DFT results

Task: estimate the RPBE at r2SCAN's lattice result for Cu_Zn-Al_Zn in wurtzite ZnO (space group P63mc) (charge +1, Cs symmetry, local vibrational mode: the highest of 7, mainly a stretch of O-Al) (remark: its lab check passed, but had no case like this).
Answer: vibrational frequency in the harmonic approximation 714 cm⁻¹

Q: What does PBEsol give for the band of the bend of OH bonded to two Hf (the higher in wavenumber of 2 such; one mode per cell) at the reacting site before the step N-H* + SiMe3(NMe2) → N-SiMe3* + HNMe2 on m-HfO2(001), aminated, with bridging NH2 and bridging OH densities of 3.8 and 3.8 per nm² respectively (cell covering 1.1 square nanometres) (remark: such values missed their lab check in r2SCAN+rVV10)?
A: The vibrational frequency in the harmonic approximation is 1204 cm⁻¹.

Q: What does rev-vdW-DF2 give for the band of the antisymmetric C-H stretch of CH3 bonded to Si (4 modes per cell) at the reacting site after the step SiMe3* → SiMe2* + Me* (earlier: SiMe3(NMe2) dissociates at its bond to NMe2) on bare Al(111) (1.1 nm² cell) (remark: such values missed their lab check in r2SCAN+rVV10; the product may have lower forms)?
A: The harmonic band position averaged over modes with intensities as weights is 2992 cm⁻¹.

Task: estimate the rev-vdW-DF2 result for the band of the antisymmetric deformation of CH3 bonded to Al and Mo (the higher in wavenumber of 2 such; one mode per cell) at the reacting site after the step AlHMe2 → AlMe2* + H* on pristine Mo(110) (cell covering 1.1 square nanometres) (remark: such values missed their lab check in r2SCAN+rVV10; the product may have lower forms).
Answer: vibrational frequency in the harmonic approximation 1375 cm⁻¹

Q: What does PBEsol give for the band of the antisymmetric Si-N stretch of N bonded to Hf and three Si (mixed with the skeletal bend at Si bonded to four N; the higher in wavenumber of 2 such; 4 modes per cell) at the reacting site after the step N-Hf(NH2)(NMe2)2* + NH3 → N-Hf(NH2)2(NMe2)* + HNMe2 (earlier: Hf(NMe2)4 binds at N-H and loses NMe2 as HNMe2, then NH3 replaces the grafted group's NMe2 with NH2, releasing HNMe2) on β-phase Si3N4 (0001) surface with areal densities of 6.0 NH2/nm² and 6.0 NH/nm² (cell covering 1.5 square nanometres) (remark: such values missed their lab check in r2SCAN+rVV10; another conformer than in r2SCAN+rVV10; the product may have lower forms)?
A: The harmonic band position averaged over modes with intensities as weights is 957 cm⁻¹.

Task: estimate the PBEsol at r2SCAN's lattice result for P_N-P_N in α-GaN (charge +2, Cs symmetry, local vibrational mode: the 2nd highest of 4, in a phonon gap) (remark: its lab check passed, but had no case like this).
Answer: vibrational frequency in the harmonic approximation 437 cm⁻¹

Q: What does PBEsol give for the band of the Hf-Si stretch of Si bonded to three Ge and Hf (mixed with the motion of the slab's own bonds; one mode per cell) at the reacting site after the step Si-H* + HfCl4 → Si-HfCl3* + HCl on Si0.5Ge0.5(100)-(2×1):H (one H bonded to each dimer atom) (cell covering 1.2 square nanometres) (remark: one random arrangement of the alloy; the product may have lower forms; less sure, as it couples to atoms that were held)?
A: The vibrational frequency in the harmonic approximation is 378 cm⁻¹.

Task: estimate the r2SCAN+rVV10 result for the band of the bend of OH bonded to Si and Sn (one mode per cell) at the reacting site before the step Sn-O-H* + HfCl4 → Sn-O-HfCl3* + HCl (earlier: SnCl4 binds at O-H and loses Cl as HCl, then H2O replaces the grafted group's Cl with OH, releasing HCl (three times)) on α-cristobalite SiO2(101) with 4.9 single silanols per nm² (1.6 nm² cell) (remark: such values missed their lab check in r2SCAN+rVV10).
Answer: vibrational frequency in the harmonic approximation 1021 cm⁻¹

Task: estimate the rev-vdW-DF2 result for the band of the Ga-O stretch of OH bonded to Ga (6 modes per cell) on GaAs(110), with one OH on each top Ga and one H on each top As (1.4 nm² cell).
Answer: harmonic band position averaged over modes with intensities as weights 598 cm⁻¹

Task: estimate the PBEsol at r2SCAN's lattice result for La_Al-C_Al in alpha-Al2O3 (charge -1, C1 symmetry, local vibrational mode: the 2nd highest of 2, an asymmetric O-C-O stretch) (remark: its lab check passed, but had no case like this).
Answer: vibrational frequency in the harmonic approximation 1019 cm⁻¹

Task: estimate the r2SCAN result for H_i-V_As in CuAu-I ordered In0.5Ga0.5As (space group P-4m2) (In and Ga in alternate (001) planes (the real alloy is mostly random), charge +2, C2v symmetry, local vibrational mode: the highest of 3, an asymmetric In-H-In stretch) (remark: the structure may be metastable in r2SCAN; rough, as the stretch pulls hard on its neighbours).
Answer: vibrational frequency in the harmonic approximation 947 cm⁻¹, ω_harm (64-site cell, 1 k-point) 936 cm⁻¹ and harmonic vibrational frequency of the deuterated defect (H → D) 671 cm⁻¹

Q: What does r2SCAN+rVV10 give for the band of the antisymmetric Al-N stretch of N bonded to three Al and Hf (the 2nd highest in wavenumber of 3 such; one mode per cell) at the reacting site after the step Hf(NMe2)4 → Hf(NMe2)3* + NMe2* on clean AlN(10-10) (cell covering 0.9 square nanometres) (remark: the product may have lower forms)?
A: The vibrational frequency in the harmonic approximation is 721 cm⁻¹ and the harmonic frequency with H replaced by D is 720 cm⁻¹.

Task: estimate the rev-vdW-DF2 result for the band of the O-H stretch of hydrogen-bonded OH bonded to Si (the highest in wavenumber of 3 such; one mode per cell) at the reacting site after the step O-H* + Hf(NMe2)4 → O-Hf(NMe2)3* + HNMe2 on 4H-SiC(0001) surface with each topmost Si atom terminated by one OH group (cell covering 1.0 square nanometres) (remark: an idealized termination; the product may have lower forms).
Answer: vibrational frequency in the harmonic approximation 3485 cm⁻¹

Q: What does RPBE at r2SCAN's lattice give for Si_La-N_O in hexagonal La2O3 (charge 0, at a 4-fold site of O, C1 but nearly Cs symmetry, local vibrational mode: the 2nd highest of 5) (remark: its lab check passed, but had no case like this)?
A: The vibrational frequency in the harmonic approximation is 765 cm⁻¹.

Task: estimate the PBEsol at r2SCAN's lattice result for Y_Ca-O_F in fluorite CaF2 (charge +1, Cs symmetry, local vibrational mode: the only one) (remark: may lie within the host's longitudinal optical band).
Answer: vibrational frequency in the harmonic approximation 444 cm⁻¹

Task: estimate the r2SCAN+rVV10 result for the band of the Hf-O stretch of O bonded to Hf and three Mg (mixed with the Mg-O stretch of O bonded to Hf and three Mg; skeletal bend at Mg bonded to six O; one mode per cell) at the reacting site after the step O-H* + HfCl4 → O-HfCl3* + HCl on MgO(111) bearing 13.1 bridging OH per nm² (cell covering 0.9 square nanometres) (remark: such values missed their lab check in r2SCAN+rVV10; the product may have lower forms).
Answer: vibrational frequency in the harmonic approximation 712 cm⁻¹

Q: What does r2SCAN+rVV10 give for the band of the rock of CH3 bonded to Al and Rh (the higher in wavenumber of 2 such; one mode per cell) at the reacting site after the step AlMe3 → AlMe2* + Me* on pristine Rh(111) (cell covering 1.0 square nanometres) (remark: such values missed their lab check in r2SCAN+rVV10; the product may have lower forms)?
A: The vibrational frequency in the harmonic approximation is 718 cm⁻¹ and the harmonic frequency with H replaced by D is 542 cm⁻¹.

Task: estimate the r2SCAN+rVV10 result for the band of the skeletal bend at C bonded to two C and O (mixed with the rock of CH3 bonded to C; antisymmetric Ir-O stretch of O bonded to C and Ir; the 2nd highest in wavenumber of 4 such; 6 modes per cell) at the reacting site after the step Si-H* + Ir(acac)3 → Si-Ir(acac)2* + Hacac on (2×1)-reconstructed Si(100) surface with each dimer atom capped by a single H (cell covering 1.2 square nanometres) (remark: the product may have lower forms).
Answer: harmonic band position averaged over modes with intensities as weights 677 cm⁻¹ and harmonic frequency with H replaced by D 614 cm⁻¹

Task: estimate the rev-vdW-DF2 result for the band of the antisymmetric Zn-O stretch of O bonded to Al and two Zn (one mode per cell) at the reacting site after the step O-AlCl2* + H2O → O-AlCl(OH)* + HCl (earlier: AlCl3 monomer binds at O-H and loses Cl as HCl) on amorphous InGaZnO4 with 6.9 OH/nm² (cell covering 1.2 square nanometres) (remark: such values missed their lab check in r2SCAN+rVV10; one small patch, and a learned potential made the glass; the product may have lower forms).
Answer: vibrational frequency in the harmonic approximation 459 cm⁻¹

Q: What does r2SCAN give for H_i-Mg_Al in rhombohedral LaAlO3 (charge -2, C1 symmetry, local vibrational mode: the highest of 3) (remark: may depend on the cell's size and k-points)?
A: The vibrational frequency in the harmonic approximation is 1846 cm⁻¹ and the harmonic vibrational frequency of the deuterated defect (H → D) is 1312 cm⁻¹.

Task: estimate the RPBE at r2SCAN's lattice result for C on O's site next to La on Hf's site in HfZrO4 (space group Pc) (polar orthorhombic phase, Hf and Zr in alternate (001) planes, charge +1, at a 4-fold site of O, C1 symmetry, local vibrational mode: the only one) (remark: its lab check passed, but had no case like this).
Answer: vibrational frequency in the harmonic approximation 860 cm⁻¹

Q: What does PBEsol give for the band of the C-C stretch of CH3 bonded to C (mixed with the N-C stretch of CH2 bonded to C and N; the 3rd highest in wavenumber of 3 such; one mode per cell) at the reacting site after the step Hf(NEtMe)4 → Hf(NEtMe)3* + NEtMe* on bare Ge(100), with buckled dimers (p(2×2)) (1.3 nm² cell) (remark: another conformer than in r2SCAN+rVV10; the product may have lower forms)?
A: The vibrational frequency in the harmonic approximation is 869 cm⁻¹.

Q: What does r2SCAN give for H_i-C_As in zinc-blende AlAs (space group F-43m) (charge -2, C2v symmetry, local vibrational mode: the 5th highest of 14)?
A: The vibrational frequency in the harmonic approximation is 675 cm⁻¹ and the vibrational frequency in the harmonic approximation with the defect's C labelled as ¹³C rather than ¹²C is 654 cm⁻¹.

Task: estimate the r2SCAN result for H_i-C_i in diamond (C) (charge 0, Cs symmetry, local vibrational mode: the 5th highest of 7, mostly of atoms other than the defect's H and C).
Answer: vibrational frequency in the harmonic approximation 1562 cm⁻¹

Q: What does PBEsol give for the band of the bend of CH bonded to two C and Ru (the 5th highest in wavenumber of 7 such; one mode per cell) at the reacting site after the step C5H5* → C5H4* + H* (earlier: Cp is adsorbed alone) on pristine Ru(0001) (cell covering 1.0 square nanometres) (remark: such values missed their lab check in r2SCAN+rVV10; the product may have lower forms)?
A: The vibrational frequency in the harmonic approximation is 840 cm⁻¹.